Computed values

(101) surface of α-cristobalite SiO$_2$ with 4.9 Q³ silanols/nm², band of the Si-O stretch of OH bonded to Si (mixed with the bend of OH bonded to Si; motion of the slab's own bonds; the lower in wavenumber of 2 such; one mode per cell) at the reacting site before the step O-HfCl3* + Me2NNH2 → O-HfCl2(NHNMe2)* + HCl (earlier: HfCl4 binds at O-H and loses Cl as HCl), 1.6 nm² cell by PBEsol (remark: such values missed their lab check in r2SCAN+rVV10) → harmonic wavenumber 879 cm-1